Compound & Space group & Functional & Shear modulus [GPa] & Tensile modulus [GPa] \\
\hline
ThRu4As10P2 & C2/m & DFT-PBEsol & 97 & 239 \\
BaSrTi$_2$O$_6$ & R3m, no. 160 & r2SCAN+rVV10 & 72 & 184 \\
Gd$_2$Au$_4$O$_9$ & P4$_2$/mnm, no. 136 & DFT (r2SCAN) & 27 & 75 \\
La$_8$Mg$_2$P$_3$S$_6$ & R$\bar{3}$m, no. 166 & r2SCAN+rVV10 & 46 & 116 \\
GeSiC$_2$ & P3m1, no. 156 & DFT (r2SCAN) & 180 & 420 \\
NaLiBaGa$_2$O$_2$N$_2$ & P2/m, no. 10 & DFT (LDA) & 61 & 153 \\
Os$_2$B & P6$_3$/mmc, no. 194 & DFT (r2SCAN) & 212 & 538 \\
SrZrTe$_2$ & P6$_3$/mmc, no. 194 & r2SCAN+rVV10 & 37 & 92 \\
Y$_{14}$N$_9$S$_5$ & R$\bar{3}$m, no. 166 & DFT (r2SCAN) & 95 & 230 \\
BaPt$_2$Be$_2$ & I4/mmm, no. 139 & DFT (r2SCAN) & 42 & 104 \\
Cs$_8$In$_{27}$Sb$_{19}$ & R3, no. 146 & r2SCAN+rVV10 & 19 & 47 \\
HfTiO$_4$ & Pca2$_1$, no. 29 & DFT (r2SCAN) & 95 & 244 \\
VRuRh$_5$Ir & Immm, no. 71 & DFT (r2SCAN) & 183 & 455 \\
Na$_2$AgSb & Cmcm, no. 63 & r2SCAN+rVV10 & 17 & 43 \\
Ni4GeTe2 & R-3m & DFT-PBEsol & 35 & 91 \\
Al2SmC2 & P-3m1 & DFT (r2SCAN) & 125 & 295 \\
CsNiO2 & Cmce & r2SCAN+U & 8 & 22 \\
Nb$_2$MoO$_3$ & P4/mmm, no. 123 & r2SCAN+U & 144 & 362 \\
BiSbTe$_3$ & R3m, no. 160 & r2SCAN+rVV10 & 19 & 47 \\
RhAsSe & P2$_1$3, no. 198 & DFT (r2SCAN) & 92 & 228 \\
Ca$_3$SbBO$_3$ & P6$_3$/mmc, no. 194 & DFT (r2SCAN) & 46 & 112 \\
NaAg2Be4Al3O10 & R-3m & DFT (r2SCAN) & 86 & 224 \\
Sc$_2$Os$_3$Ge & R$\bar{3}$m, no. 166 & DFT (r2SCAN) & 62 & 168 \\
Ba$_3$Ta$_2$Si$_2$N$_8$ & Pca2$_1$, no. 29 & DFT (r2SCAN) & 44 & 112 \\